Calculated properties

The reaction O-BH2* + H2O → O-BH(OH)* + H2 (co-reactant's ligand exchange; following O-H* + BH3 → O-BH2* + H2; the grafted B is bonded to one O of the surface) on (101) surface of α-cristobalite SiO2 with 4.9 Q³ silanols per nm² (1.63 nm² cell) was studied in HSE06-D3(BJ)//r2SCAN+rVV10, where its computed gap of the thin slab with its surface states (before the step) equals 7.10 eV, its highest occupied level of the slab (before the step, relative to vacuum) equals -8.51 eV, its lowest unoccupied level of the slab (before the step, relative to vacuum) equals -1.41 eV, its computed gap of the thin slab with its surface states (at the transition state) equals 6.42 eV, its computed gap of the thin slab with its surface states (after the step, with any gaseous product gone) equals 7.64 eV and its highest occupied level of the slab (after the step, with any gaseous product gone, relative to vacuum) equals -8.66 eV.
Within PBEsol on HSE06 geometries, the aluminum-titanium pair (AlZr–TiHf) in HfZrO4 (hafnium zirconate) in Pc (polar orthorhombic phase, Hf and Zr in alternate (001) planes, charge 0, spin 1/2, about C1 symmetry, nucleus: O with 1 Ti at 1.96 Å and 2 Zr at 2.03 to 2.28 Å, 2.7 Å from the atom with the most spin) (remark: a lower, rearranged state exists) is found to have an isotropic ¹⁷O hyperfine coupling a of -4.96 MHz, an axial ¹⁷O hyperfine coupling b (A∥ = a + 2b) of -11.5 MHz, a quadrupole coupling eQVzz/h of ¹⁷O of 1.81 MHz and a net spin on the atom (in its Voronoi cell) of 0.072 electrons.
Within LAK with a full core hole on r2SCAN geometries, an O atom (of a hydroxyl; neighbours In at 2.15 Å (which has 5 O), In at 2.16 Å (5 O), In at 2.33 Å (6 O); H at 0.968 Å; 0.97 Å from the defect) at interstitial H (charge +1; as a hydroxyl; nearest metals In at 2.7 Å, In at 2.7 Å, In at 2.9 Å, Zn at 3.1 Å and In at 3.1 Å) in amorphous mixed oxide of indium, gallium and zinc in the atomic proportions 10:1:1 (1 eV broadening, energy scale calibrated to ZnO's measured peak) (remark: such values missed their lab check; a learned potential made the glass) is found to have an onset of the O K-edge absorption (where the cross-section reaches 0.25 Mb) of 533.63 eV, a centroid of the O K-edge absorption (over 528 to 548 eV) of 539.37 eV, a peak energy of the O K-edge absorption (1st of 3 peaks) of 535.5 eV, a peak energy of the O K-edge absorption (2nd of 3 peaks) of 538.8 eV and a peak energy of the O K-edge absorption (3rd of 3 peaks) of 541.4 eV.
Te-doped 4H-SiC (P6₃mc, 1.56% of C sites substituted, 7.6×10²⁰ cm⁻³) (periodic array of neutral dopants, site beside 4 Si (hexagonal), at the undoped r2SCAN lattice, site symmetry m, no spin-orbit coupling) was studied in TASK on r2SCAN geometries (remark: not checked against measurements; another form is close in energy, and other methods may prefer it), where its shift on doping of the lowest level into which the conduction band edge splits equals -1.100 eV, its spectral weight of the lowest level into which the conduction band edge splits equals 13 %, its shift on doping of the second-lowest level into which the conduction band edge splits equals -0.098 eV, its spectral weight of the second-lowest level into which the conduction band edge splits equals 16 %, its shift on doping of the third-lowest level into which the conduction band edge splits equals -0.013 eV and its spectral weight of the third-lowest level into which the conduction band edge splits equals 63 %.
A Ga atom (neighbours O at 1.82, 1.85, 1.89 and 1.92 Å; nearest metal Zn at 2.63 Å; 2.88 Å from the defect) at interstitial H (charge +1; as a hydroxyl; nearest metals Ga at 2.4 Å, Ga at 2.4 Å, Ga at 2.6 Å, Ga at 2.9 Å and Ga at 2.9 Å) in amorphous Ga-Zn mixed oxide with a molar Ga-to-Zn ratio of 2:1 was studied in LAK on r2SCAN geometries (remark: such values missed their lab check; a learned potential made the glass; includes a lasting rearrangement of the glass; the sign means little, as η is near 1), where its quadrupole coupling C_Q of ⁷¹Ga equals -23.9 MHz and its field-gradient asymmetry η equals 0.99.
the reaction HI* → H* + I* on Si-terminated MnP-type RhSi(011) (axes b < a < c) precovered with 8.8 I per nm² (1.58 nm² cell) was studied in r2SCAN+rVV10//rev-vdW-DF2 (remark: not checked against measurements; the layer rearranges into a higher form than its reference, and a lower one may exist), where its reaction energy (each species adsorbed separately) equals 0.24 eV.
Within HSE06 ΔSCF on r2SCAN+rVV10 geometries, a C atom (in CH3AlCl; bonded to 3 H and Al) of the adsorbed product of the step O-H* + AlMe2Cl → O-AlMeCl* + CH4 on hydroxylated monoclinic ZrO2(001), with 7.5 bridging OH per nm² (coverage 0.93 per nm²) (remark: not checked against measurements; the product may have lower forms) is found to have a core-level C 1s binding-energy shift (relative to C bonded to 3 H and Al in gaseous AlMe2Cl) of -1.92 eV.
Within r²SCAN, an O atom (of a hydroxyl; neighbours Zn at 1.91 Å (which has 4 O), Zn at 1.99 Å (3 O); H at 0.969 Å; 0.97 Å from the defect) at interstitial H (charge -1; as a hydroxyl; nearest metals Zn at 2.5 Å, Zn at 2.6 Å, Zn at 3.0 Å, Ga at 3.0 Å and Zn at 3.2 Å) in amorphous Ga-Zn mixed oxide with a molar Ga-to-Zn ratio of 1:1 (remark: such values missed their lab check; a learned potential made the glass; metals trap two of the electrons) is found to have a quadrupole coupling C_Q of ¹⁷O of -7.21 MHz and a field-gradient asymmetry η of 0.56.